DFT results

[r²SCAN ΔSCF on HSE06 geometries] SiO2 on 4H-SiC(11-20), C atom (bonded to 4 Si at 1.85 to 1.94 Å; 2.9 Å from the defect's centre; 0.7 Å into the 4H-SiC from the interface) at an O vacancy (charge 0; 2.2 Å into the amorphous SiO2 from the interface) in a stack (remark: atoms' shifts narrowly missed their lab check; one small model of the interface): core-level C 1s binding-energy shift (relative to the same atom without the defect) = -0.02 eV
[HSE06 ΔSCF on r²SCAN+rVV10 geometries] bare GaAs(110), C atom (bonded to O and 2 C) of intact adsorbed hexafluoroacetylacetone (enol), coverage 0.74 per nm² (remark: not checked against measurements; less sure, as electrons probably drifted into a level that the hole pulls down): core-level C 1s binding-energy shift (relative to C bonded to O and 2 C in gaseous Hhfac, 1.23, 1.43 and 1.54 Å from its heavy neighbours) = -3.35 eV